Calculated properties

Q: What does r2SCAN molecular dynamics give for the recoil ejection of Si from the surface of slab of Si0.5Ge0.5(100)-(2×1) with one H at each end of every surface dimer (kick along the outward normal to the Si atom, which has 3 Si-Ge and 1 Si-Si bonds to the surface and lies 2.69 Å below the highest atom, 1.22 nm² cell at 0 K, one trajectory after a recoil of 11.6 eV)?
A: The greatest force pulling the Si back is 5.18 eV/Å, the rise of the Si at the greatest force is 0.72 Å, the angle of its flight from the normal (as the Si comes clear) is 43 degrees, the kinetic energy of its lateral motion (as the Si comes clear) is 0.32 eV, the kinetic energy of the slab (as the Si comes clear) is 0.93 eV and the largest displacement in the slab (as the Si comes clear) is 1.88 Å.